Task: estimate the MS-B86bl result for Y substituting for Sc in Sc2Pd8Te in P4/mmm (1 in 6).
Answer: density of states N(E) averaged over approximately E<sub>F</sub> ± 0.4 eV 0.300 states/eV per atom

Q: What does r2SCAN+rVV10 give for Ru substituting for Co (Ru<sub>Co</sub>) (next to 4 Al, 4 Co and 4 Ta) in TaNbCo<sub>3</sub>Al<sub>3</sub> in #99 (1 in every 12 substituted)?
A: The density of states N(E) averaged over approximately E<sub>F</sub> ± 0.4 eV is 0.594 states/eV per atom, the spin polarisation in the vicinity of the Fermi level is -5.78 %, the net spin magnetic moment per cell is 12.62 μB and the highest spin moment of any atom is 1.509 μB.

Task: estimate the r²SCAN result for Zr<sub>14</sub>ReTe<sub>12</sub> in #87.
Answer: density of states N(E) averaged over approximately E<sub>F</sub> ± 0.4 eV 0.576 states/eV per atom

Q: What does r2SCAN+SOC give for a neutral Te interstitial (Te<sub>i</sub>) in Sc<sub>7</sub>As<sub>2</sub>Te<sub>2</sub> in #44 (33-atom host supercell) (remark: doubtful: the average over energy may be far from the value at the Fermi level itself, and can even change the other way)?
A: The density of states N(E) averaged over approximately E<sub>F</sub> ± 0.4 eV is 0.751 states/eV per atom.

Q: What does r²SCAN give for the neutral Au vacancy (V<sub>Au</sub>) (6-fold site) in Au<sub>7</sub>AgGa<sub>2</sub>Sb<sub>2</sub> in #139 (24-atom host supercell)?
A: The density of states N(E) averaged over approximately E<sub>F</sub> ± 0.4 eV is 0.403 states/eV per atom.

Task: estimate the r2SCAN+rVV10+SOC result for Au substituting for Ta (site 1 of 2) in 4Hb-TaS2 in P63/mmc (1 in 12).
Answer: density of states N(E) averaged over approximately E<sub>F</sub> ± 0.4 eV 0.492 states/eV per atom

Task: estimate the r²SCAN result for a neutral Ga antisite on the Ni site (Ga<sub>Ni</sub>) in TiNi<sub>2</sub>Ga in #123 (32-atom host supercell).
Answer: density of states N(E) averaged over approximately E<sub>F</sub> ± 0.4 eV 0.643 states/eV per atom

Q: What does GGA-PBEsol give for a neutral Ag antisite on the Sn site (Ag<sub>Sn</sub>) in Ag<sub>5</sub>In<sub>2</sub>Sn in #47 (32-atom host supercell) (remark: doubtful: the k-mesh, or the interpolation on it, may be too coarse)?
A: The density of states N(E) averaged over approximately E<sub>F</sub> ± 0.4 eV is 0.312 states/eV per atom.

Q: What does HSE give for LiTiAlGa in #25?
A: The density of states N(E) averaged over approximately E<sub>F</sub> ± 0.4 eV is 0.266 states/eV per atom.

Q: What does HSEsol give for In2S in P21/m?
A: The density of states N(E) averaged over approximately E<sub>F</sub> ± 0.4 eV is 0.184 states/eV per atom.

Q: What does r2SCAN-L give for the neutral Te vacancy (V<sub>Te</sub>) in Pt<sub>2</sub>S<sub>2</sub>SeTe in #10 (24-atom host supercell)?
A: The density of states N(E) averaged over approximately E<sub>F</sub> ± 0.4 eV is 0.255 states/eV per atom.

Q: What does r2SCAN+SOC give for the neutral Ag vacancy (V<sub>Ag</sub>) (site 2 of 3) in Ni<sub>6</sub>AuAg<sub>3</sub>In<sub>2</sub> in #156 (36-atom host supercell)?
A: The density of states N(E) averaged over approximately E<sub>F</sub> ± 0.4 eV is 1.071 states/eV per atom.

Q: What does GGA-PBEsol give for In substituting for Al (In<sub>Al</sub>) in HfRhAl in #62 (1 in every 8 substituted)?
A: The density of states N(E) averaged over approximately E<sub>F</sub> ± 0.4 eV is 0.502 states/eV per atom.

Q: What does HSE give for Sc<sub>4</sub>BiSe<sub>2</sub> in #11?
A: The density of states N(E) averaged over approximately E<sub>F</sub> ± 0.4 eV is 0.460 states/eV per atom.

Task: estimate the HSE result for the neutral Co vacancy (V<sub>Co</sub>) in SrCo<sub>2</sub>Ga<sub>2</sub> in #139 (25-atom host supercell).
Answer: density of states N(E) averaged over approximately E<sub>F</sub> ± 0.4 eV 0.375 states/eV per atom

Q: What does vdW-DF3-opt1 give for Ni<sub>2</sub>Se<sub>3</sub>(0001) in #167 (13.0 Å thick film)?
A: The density of states N(E) averaged over approximately E<sub>F</sub> ± 0.4 eV is 0.616 states/eV per atom.